[GGA-PBEsol] Sr6ZnBi2 (space group P-62m): calculated band gap Eg = 0.00 eV
[GGA-PBEsol] V₃Si₂(100) slab (space group P4/mbm, No. 127), 9.5 Å thick layer: calculated band gap Eg = 0.00 eV
[r²SCAN] TiTaPt₂Al₄ (space group Pmm2, No. 25): calculated band gap Eg = 0.00 eV
[r²SCAN] Ta5Mo (space group P-3m1), (10-10) surface, 8.0 Å film: calculated band gap Eg = 0.00 eV
[r2SCAN0] BaLuAuTe3 (space group Cmcm): calculated band gap Eg = 2.08 eV
[vdW-DF-cx] TlAlPo₂ (space group I4/mcm, No. 140): calculated band gap Eg = 0.24 eV
[GGA-PBEsol] KNa₂VSe₄(100) slab (space group I4̄2m, No. 121), 7.5 Å thick layer: calculated band gap Eg = 1.19 eV
[r²SCAN] VWSn(101) slab (space group I4/mmm, No. 139), 9.4 Å thick layer: calculated band gap Eg = 0.00 eV